First-principles data

aqueous hydrolysis of the B-N bond in the boron nitride cluster model B(OH)$_{2}$-NHBH$_{2}$, +3 explicit H2O, pure H2O, associative / DLPNO-CCSD(T)/CBS//B3LYP-D4 plus ωB97M-V/SMD solvation (remark: this method missed its lab check; a structure keeps a stray imaginary mode) / Gibbs energy of the first intermediate relative to the separated reactants (adduct, 25 °C): 46.9 kJ/mol
SiC (space group P6$_{3}$mc), Te substituting for Si at the (0001) triple Shockley-type stacking fault, (5,3) in Zhdanov notation,, 4H stacking, Zhdanov numbers ordered toward the Si-polar face, net charge 0, vs. its bulk k site / r2SCAN (VASP) (remark: not checked against measurements) / site energy (0.9 Å from the fault's middle towards the anion face, in cubic stacking): -0.297 eV / site energy (1.6 Å from the fault's middle towards the cation face, in hexagonal stacking): -0.166 eV / site energy (3.5 Å from the fault's middle towards the anion face, in cubic stacking): -0.384 eV / site energy (4.1 Å from the fault's middle towards the cation face, in cubic stacking): -0.108 eV / site energy (14.2 Å from the fault's middle towards the cation face, in hexagonal stacking): 0.002 eV
amorphous multicomponent oxide with In, Ga and Zn cations in a mole ratio of 1:1:2, O atom (of a hydroxyl; neighbours Zn at 2.08 Å (which has 5 O), In at 2.10 Å (5 O), Zn at 2.22 Å (4 O); H at 1.016 Å; 1.02 Å from the defect) at interstitial H (charge -1; as a hydroxyl; nearest metals Zn at 2.2 Å, In at 2.4 Å, Zn at 2.4 Å, Zn at 2.7 Å and Zn at 3.0 Å) / r2SCAN ΔSCF (remark: a learned potential made the glass; it may ionize in a larger cell; metals trap two of the electrons, and in HSE06 such forms are almost never as stable as charge +1; without the cell's charged background, about 0.2 eV higher per unit of positive charge) / core-level O 1s binding-energy shift (relative to its element's mean in the defect-free film): 0.17 eV
Al(CH$_{3}$)$_{2}$I(ads) → Al(CH$_{3}$)I(ads) + CH$_{3}$(ads) on η2-phase CuAl(001), Al/Cu-terminated, Miller indices referred to axes b < c < a / harmonic transition-state theory on RPBE//rev-vdW-DF2 / log10 of the forward rate constant in s⁻¹ (200 °C): 11.5 / log10 of the forward rate constant in s⁻¹ (300 °C): 11.8 / log10 of the forward rate constant in s⁻¹ (400 °C): 12.0 / log10 of the backward rate constant in s⁻¹ (300 °C, per site at unit coverages): 8.8 / log10 of the reaction probability per collision from the gas (300 °C): -0.4
hydroxylated wurtzite ZnO(0001), with 5.6 bridging OH per nm², reaction O-H* + Sn(iPr)(NMe2)3 → O-Sn(iPr)(NMe2)2* + HNMe2 (first ligand exchange), 1.08 nm² cell / HSE06-D3(BJ)//r2SCAN+rVV10 (remark: r2SCAN+rVV10 missed its lab check on barriers; the path ends above the lowest product, and the step's own rise may be far lower; the polar slab has an unscreened field) / overall barrier (largest rise from any state to a later one, desorption included): 0.60 eV
Si-H bond cleavage in Si(OH)-H on the edge of a 10-atom silicon cage cluster, H-capped as on a (100) surface, by aqueous NH$_{2}$O⁻, associative pathway, 3 additional explicit waters, etchant concentration 1 mol/L / r2SCAN-D4/SMD//B3LYP-D4 (remark: this method missed its lab check; the change with temperature is unreliable) / log10 of the Eyring rate per bond in s⁻¹ (80 °C, 1 mol/L of etchant): 5.7
amorphous In-Ga oxide (In:Ga = 1:5), Ga atom (neighbours O at 1.81, 1.81, 1.82 and 1.96 Å; nearest metal Ga at 3.10 Å; 3.5 Å from the defect) at an O vacancy with one H 3.0 Å away (charge 0; as H on metal; the missing O was bonded to 3 Ga; the metals nearest to the vacant site are Ga at 1.6 Å, Ga at 1.8 Å, Ga at 2.2 Å, Ga at 3.5 Å and Ga at 3.5 Å) / r2SCAN meta-GGA (remark: a learned potential made the glass; this form is never the stable one in HSE06) / net s spin on the atom (in its PAW sphere): 0.003 electrons / net p spin on the atom (in its PAW sphere): 0.005 electrons / net d spin on the atom (in its PAW sphere): 0.001 electrons
ordered Hf$_{0.5}$Zr$_{0.5}$O$_{2}$ (space group Pc), silicon at the hafnium position (Si$_\text{Hf}$), total magnetization (μB): 0 for q = 0, 1 for q = -1, metastable minimum for q = -1 / HISS (remark: it has rearranged away from the named sites; the host also self-traps holes; such values missed their lab check) / emission width at 0 K (hole capture at charge -1): 0.57 eV
WN (space group Pm-3m), Be on N's site / RPBE on r2SCAN geometries (remark: not checked against measurements) / solution energy (against bulk Be and N2): 1.50 eV
surface reaction CH$_{3}$OH(ads) + Cl(ads) → CH$_{3}$O(ads) + HCl(ads) on Mo(110) bearing 8.9 preadsorbed Cl per nm², simulation cell of 1.12 nm² in the surface plane / harmonic transition-state theory on rev-vdW-DF2 (remark: this method missed its lab check on clean surfaces' barriers; the layer rearranges into a higher form than its reference, and a lower one may exist; the saddle has no imaginary mode on a rigid slab) / log10 of the backward rate constant in s⁻¹ (300 °C, per site at unit coverages): 3.8
dimerized Ge(100) (2×1) fully covered by OH/H pairs, one per dimer, with the OH groups in line along one side of the row, Cl atom (in Cl3Si; bonded to Si; one of 3 alike) of the adsorbed product of the step O-H* + SiCl4 → O-SiCl3* + HCl, adsorbate coverage of 0.78 per nm² / r2SCAN on r2SCAN+rVV10 geometries (remark: the product may have lower forms) / Bader charge of Cl (ground state): -0.76 e / Bader charge of Cl (with the core hole, counting its charge): 0.00 e / adsorbate's gain of Bader electrons with the core hole (which overstates the charge transfer): 0.14 / range of the initial-state Cl 2p3/2 shifts over the like atoms (highest less lowest): 0.22 eV
hydroxylated rutile SnO2(110), with 4.7 terminal OH and 4.7 bridging OH per nm², reaction O-ZnEt* + H2O → O-Zn(OH)* + C2H6 (co-reactant's ligand exchange; following O-H* + ZnEt2 → O-ZnEt* + C2H6; the grafted Zn is bonded to one O and one OH of the surface), 1.29 nm² cell / rev-vdW-DF2//r2SCAN+rVV10 (remark: r2SCAN+rVV10 missed its lab check on barriers; a lower path may exist; sensitive to the slab's thickness) / activation barrier (from the adsorbed state): 1.13 eV / transition-state energy (relative to the separated reactants): 0.40 eV
one boron atom introduced into the amorphous WSi$_{2}$ structure, one simulation cell, top saddle of the lowest-energy percolating diffusion path, with Si at 1.96 Å and W at 2.08, 2.13, 2.18 Å, ZPE neglected / r2SCAN meta-GGA (remark: not checked against measurements; the glass itself settled at a site, which makes this unsure; a site's energy may be too low, if the glass itself settled; a most stable site has a host atom moved to another place, and a lower one may have been missed; for H in metallic glasses such barriers are mostly above the measured ones; a learned potential made the glass) / activation energy of diffusion: 2.40 eV
the gas-phase protolysis MoF5 + H2O2 → Mo(OOH)F4 + HF / transition-state theory with Eckart tunneling on ωB97M-V//ωB97X-D3(BJ) (remark: this method missed its lab check on rates) / log10 of the rate constant in cm³ molecule⁻¹ s⁻¹ (100 °C, high-pressure limit): -15.1 / log10 of the rate constant in cm³ molecule⁻¹ s⁻¹ (200 °C, high-pressure limit): -15.0 / log10 of the rate constant in cm³ molecule⁻¹ s⁻¹ (300 °C, high-pressure limit): -14.9 / log10 of the rate constant in cm³ molecule⁻¹ s⁻¹ (400 °C, high-pressure limit): -14.8
free-standing ZrO$_{2}$ slab (parent phase: tetragonal P42/nmc, orientation: (001), cation layers: 4), indices for (a, b, c) = (3.6, 3.6, 5.2) Å, 2 H$_{2}$O(ads) per 26 Å² on each side / r2SCAN+rVV10 (remark: not checked against measurements; it may have no barrier to the lower form; only metastable) / energy relative to the bulk monoclinic (P21/c) phase and free H2O at 0 K: 86.6 meV per cation / energy above the lowest structure found for this film: 100 meV per cation
otherwise H-covered Si(001)-2×1, band of the antisymmetric deformation of GeH3 bonded to Ge (mixed with the antisymmetric deformation of GeH3 bonded to Si; 2 modes per cell) at the reacting site after the step Ge2H6(g) → GeH3* + GeH3* (at the two atoms of one dimer (bare Si and bare Ge)), 2.4 nm² cell / DFT (PBEsol) (remark: not checked against measurements; the product may have lower forms; rough, from few k-points) / infrared intensity (per cell, summed over both in-plane directions): 180 km/mol